First-principles data

pristine (100) surface of TiN, reaction benzotriazole → C6H4N3* + H* (by N-H scission, with the H going to the surface's N), supercell area of 1.16 nm² | r²SCAN+rVV10 | bond distance of the new H-N bond in the final state: 1.04 angstrom
β-Si3N4(0001) surface with OH and NH densities of 6.0 and 6.0 nm⁻², respectively, reaction O-H* + Mo(NtBu)2(NMe2)2 → O-Mo(NtBu)(NHtBu)(NMe2)2* (Mo(NtBu)2(NMe2)2 = bis(tert-butylimido)bis(dimethylamido)molybdenum), supercell area of 1.50 nm² | r²SCAN+rVV10 (remark: the slab has a lower form) | bond distance of the new H-N bond in the final state: 1.02 angstrom | bond distance of the new Mo-O bond in the final state: 2.13 angstrom